{"formula": "magnesium tin antimonide MgSnSb₂", "sg": "I-42d", "xc": "r²SCAN+rVV10", "E_form [eV per atom]": -0.2}
{"formula": "Ta-Tc compound Ta₈Tc", "sg": "I4/mmm", "xc": "r²SCAN+rVV10", "E_form [eV per atom]": -0.1}
{"formula": "calcium gallium sulfide", "sg": "Cccm", "xc": "r²SCAN+rVV10", "E_form [eV per atom]": -1.3}
{"formula": "iron nickel germanide Fe₄Ni₁₅Ge", "sg": "P4/mmm", "xc": "r²SCAN", "E_form [eV per atom]": -0.1}